{"compound": "La6Sb3P2Te", "space_group": "C2/m, monoclinic", "method": "r2SCAN+rVV10", "elastic constant C44 [GPa]": 64.9, "elastic constant C55 [GPa]": 30.8, "elastic constant C66 [GPa]": 27.6, "elastic constant C15 [GPa]": 17.7, "elastic constant C25 [GPa]": -9.2, "elastic constant C35 [GPa]": -7.5}
{"compound": "CuIn2F8", "space_group": "C2/m", "method": "DFT (r2SCAN)", "elastic constant C44 [GPa]": 6.2, "elastic constant C55 [GPa]": 72.8, "elastic constant C66 [GPa]": 23.9, "elastic constant C15 [GPa]": -55.4, "elastic constant C25 [GPa]": 21.7, "elastic constant C35 [GPa]": -10.7}
{"compound": "Y3CuGa2Al3", "space_group": "P-62m, hexagonal", "method": "DFT (r2SCAN)", "elastic constant C11 [GPa]": 142, "elastic constant C12 [GPa]": 51.1, "elastic constant C13 [GPa]": 59.0, "elastic constant C33 [GPa]": 152, "elastic constant C44 [GPa]": 89.3}
{"compound": "BaMg2AuGe", "space_group": "I4mm", "method": "DFT (r2SCAN)", "elastic constant C11 [GPa]": 98.3, "elastic constant C12 [GPa]": 20.1, "elastic constant C13 [GPa]": 38.2, "elastic constant C33 [GPa]": 75.6, "elastic constant C44 [GPa]": 31.9, "elastic constant C66 [GPa]": 26.4}
{"compound": "C12H16AgBF4N4O2", "space_group": "P-4, tetragonal", "method": "r2SCAN+rVV10", "elastic constant C11 [GPa]": 19.9, "elastic constant C12 [GPa]": 11.6, "elastic constant C13 [GPa]": 14.2, "elastic constant C33 [GPa]": 19.6, "elastic constant C44 [GPa]": 10.4, "elastic constant C66 [GPa]": 6.3}
{"compound": "Fe5Zn", "space_group": "Cmmm", "method": "DFT (r2SCAN)", "elastic constant C44 [GPa]": 32.5, "elastic constant C55 [GPa]": 118, "elastic constant C66 [GPa]": 100}
{"compound": "CrFePd4", "space_group": "P4/mmm", "method": "DFT (r2SCAN)", "elastic constant C11 [GPa]": 266, "elastic constant C12 [GPa]": 88.0, "elastic constant C13 [GPa]": 141, "elastic constant C33 [GPa]": 231, "elastic constant C44 [GPa]": 90.7, "elastic constant C66 [GPa]": 39.5}
{"compound": "monoclinic V6C5", "space_group": "C2/m, monoclinic", "method": "DFT (r2SCAN)", "elastic constant C46 [GPa]": 18.3}
{"compound": "BaMg2", "space_group": "Fd-3m, cubic", "method": "DFT (r2SCAN)", "elastic constant C11 [GPa]": 39.5, "elastic constant C12 [GPa]": 14.5, "elastic constant C44 [GPa]": 10.4}
{"compound": "PdZr2S4", "space_group": "Cm, monoclinic", "method": "DFT (r2SCAN)", "elastic constant C44 [GPa]": 45.3, "elastic constant C55 [GPa]": 34.1, "elastic constant C66 [GPa]": 17.5, "elastic constant C15 [GPa]": 2.9, "elastic constant C25 [GPa]": -4.6, "elastic constant C35 [GPa]": -25.1}
{"compound": "Ba3BPS7", "space_group": "Pnma", "method": "r2SCAN+rVV10", "elastic constant C11 [GPa]": 59.7, "elastic constant C12 [GPa]": 15.6, "elastic constant C13 [GPa]": 30.1, "elastic constant C22 [GPa]": 78.3, "elastic constant C23 [GPa]": 17.1, "elastic constant C33 [GPa]": 69.0}
{"compound": "La3Pt4", "space_group": "R-3, rhombohedral", "method": "DFT (r2SCAN)", "elastic constant C11 [GPa]": 123, "elastic constant C12 [GPa]": 79.6, "elastic constant C13 [GPa]": 83.9, "elastic constant C33 [GPa]": 142, "elastic constant C44 [GPa]": 26.9, "elastic constant C14 [GPa]": 1.4}
{"compound": "ErNiGa", "space_group": "Pnma, orthorhombic", "method": "DFT (r2SCAN)", "elastic constant C11 [GPa]": 152, "elastic constant C12 [GPa]": 49.8, "elastic constant C13 [GPa]": 81.8, "elastic constant C22 [GPa]": 180, "elastic constant C23 [GPa]": 104, "elastic constant C33 [GPa]": 151}
{"compound": "Sc3HfCu2", "space_group": "P4/mmm, tetragonal", "method": "DFT (r2SCAN)", "elastic constant C11 [GPa]": 149, "elastic constant C12 [GPa]": 52.8, "elastic constant C13 [GPa]": 61.2, "elastic constant C33 [GPa]": 130, "elastic constant C44 [GPa]": 51.1, "elastic constant C66 [GPa]": 41.3}
{"compound": "KLiYF5", "space_group": "P21/c, monoclinic", "method": "DFT (r2SCAN)", "elastic constant C46 [GPa]": -0.4}
{"compound": "Y2Mn2Ge2C", "space_group": "C2/m, monoclinic", "method": "DFT (r2SCAN)", "elastic constant C11 [GPa]": 181, "elastic constant C12 [GPa]": 60.6, "elastic constant C13 [GPa]": 32.3, "elastic constant C22 [GPa]": 155, "elastic constant C23 [GPa]": 90.1, "elastic constant C33 [GPa]": 160}
{"compound": "Sr2SnGeTe4", "space_group": "P2/m, monoclinic", "method": "r2SCAN+rVV10", "elastic constant C11 [GPa]": 72.9, "elastic constant C12 [GPa]": 18.1, "elastic constant C13 [GPa]": 32.3, "elastic constant C22 [GPa]": 72.5, "elastic constant C23 [GPa]": 32.3, "elastic constant C33 [GPa]": 67.8}
{"compound": "Sr2PdAuAl4", "space_group": "Amm2, orthorhombic", "method": "DFT (r2SCAN)", "elastic constant C44 [GPa]": 25.3, "elastic constant C55 [GPa]": 28.3, "elastic constant C66 [GPa]": 58.1}
{"compound": "pyrite-type ZnSe2", "method": "DFT (r2SCAN)", "elastic constant C11 [GPa]": 90.1, "elastic constant C12 [GPa]": 54.7, "elastic constant C44 [GPa]": 43.4}
{"compound": "Sc5O5N", "space_group": "C2/m, monoclinic", "method": "DFT (r2SCAN)", "elastic constant C46 [GPa]": -0.5}
{"compound": "Co3(BO3)2", "space_group": "Pnnm", "method": "r2SCAN+U", "elastic constant C11 [GPa]": 301, "elastic constant C12 [GPa]": 114, "elastic constant C13 [GPa]": 102, "elastic constant C22 [GPa]": 230, "elastic constant C23 [GPa]": 84.8, "elastic constant C33 [GPa]": 264}
{"compound": "MgHgS2", "space_group": "I-42d, tetragonal", "method": "DFT (r2SCAN)", "elastic constant C11 [GPa]": 71.0, "elastic constant C12 [GPa]": 52.1, "elastic constant C13 [GPa]": 52.5, "elastic constant C33 [GPa]": 73.7, "elastic constant C44 [GPa]": 26.4, "elastic constant C66 [GPa]": 26.3}
{"compound": "BaPtIn3", "space_group": "P4/nmm, tetragonal", "method": "DFT (r2SCAN)", "elastic constant C11 [GPa]": 88.8, "elastic constant C12 [GPa]": 28.1, "elastic constant C13 [GPa]": 56.0, "elastic constant C33 [GPa]": 85.1, "elastic constant C44 [GPa]": 19.7, "elastic constant C66 [GPa]": 14.0}
{"compound": "Ca2Pd3Si2", "space_group": "C2/m", "method": "DFT (r2SCAN)", "elastic constant C44 [GPa]": 49.6, "elastic constant C55 [GPa]": 30.4, "elastic constant C66 [GPa]": 31.4, "elastic constant C15 [GPa]": -8.2, "elastic constant C25 [GPa]": -9.0, "elastic constant C35 [GPa]": 14.9}
{"compound": "MnInCr2O6", "space_group": "P1, triclinic", "method": "r2SCAN+U", "elastic constant C24 [GPa]": -0.1, "elastic constant C25 [GPa]": 5.2, "elastic constant C26 [GPa]": -5.5, "elastic constant C34 [GPa]": -14.8, "elastic constant C35 [GPa]": 6.7, "elastic constant C36 [GPa]": 1.7}
{"compound": "Hg(OH)F", "space_group": "P212121, orthorhombic", "method": "DFT (r2SCAN)", "elastic constant C11 [GPa]": 69.7, "elastic constant C12 [GPa]": 34.2, "elastic constant C13 [GPa]": 38.9, "elastic constant C22 [GPa]": 47.2, "elastic constant C23 [GPa]": 31.3, "elastic constant C33 [GPa]": 105}
{"compound": "Zr2Zn3Al", "space_group": "Pmm2", "method": "DFT (r2SCAN)", "elastic constant C44 [GPa]": 88.2, "elastic constant C55 [GPa]": 97.3, "elastic constant C66 [GPa]": 96.7}
{"compound": "Ba2NdMoO6", "space_group": "C2/m, monoclinic", "method": "r2SCAN+U", "elastic constant C11 [GPa]": 225, "elastic constant C12 [GPa]": 74.9, "elastic constant C13 [GPa]": 106, "elastic constant C22 [GPa]": 219, "elastic constant C23 [GPa]": 99.2, "elastic constant C33 [GPa]": 210}
{"compound": "Ca2FeTaO6", "space_group": "P21/m, monoclinic", "method": "r2SCAN+U", "elastic constant C46 [GPa]": 0.3}
{"compound": "Y3Si3O10F", "space_group": "P21/c, monoclinic", "method": "DFT (r2SCAN)", "elastic constant C11 [GPa]": 209, "elastic constant C12 [GPa]": 82.3, "elastic constant C13 [GPa]": 117, "elastic constant C22 [GPa]": 204, "elastic constant C23 [GPa]": 76.8, "elastic constant C33 [GPa]": 210}
{"compound": "La2CoNiSn4", "space_group": "Amm2, orthorhombic", "method": "DFT (r2SCAN)", "elastic constant C11 [GPa]": 145, "elastic constant C12 [GPa]": 43.4, "elastic constant C13 [GPa]": 61.9, "elastic constant C22 [GPa]": 117, "elastic constant C23 [GPa]": 51.6, "elastic constant C33 [GPa]": 127}
{"compound": "BaNi(SeO3)2", "space_group": "C2/c, monoclinic", "method": "r2SCAN+U", "elastic constant C44 [GPa]": 36.1, "elastic constant C55 [GPa]": 22.2, "elastic constant C66 [GPa]": 24.2, "elastic constant C15 [GPa]": -19.0, "elastic constant C25 [GPa]": -9.2, "elastic constant C35 [GPa]": -18.0}